{"formula": "amorphous phase of InGaZnO4 (3 K/ps quench)", "case": "hydroxyl's H at interstitial H (charge -1; with two electrons trapped on metals)", "xc": "HSE06 on r2SCAN geometries", "remark": "such values missed their lab check, which had only other elements; a learned potential made the glass; some sites may ionize in a larger cell; some sites aren't minima in HSE06; most sites include a lasting rearrangement of the glass; most sites are probably less stable than at charge +1", "mean abs(C_Q) for ²H over 28 sites [MHz]": 0.237, "min abs(C_Q) for ²H over 28 sites [MHz]": 0.136, "max abs(C_Q) for ²H over 28 sites [MHz]": 0.313, "site-to-site variation in the absolute ²H quadrupole coupling constant C_Q (1σ, 28 sites) [MHz]": 0.048, "site-averaged ²H NMR quadrupolar coupling magnitude C_Q (3 sites whose oxygen is bonded to 1 gallium and 1 zinc neighbours) [MHz]": 0.228, "site-averaged ²H NMR quadrupolar coupling magnitude C_Q (3 sites whose oxygen is bonded to 2 indium and 1 zinc neighbours) [MHz]": 0.225}